FGdO₆U₂ in Aem2 was studied in the learned potential PET-OMATPES, at its own relaxed structure and not DFT's, where its MLIP formation energy (MLIP-relaxed structures) equals -3.696 eV/atom.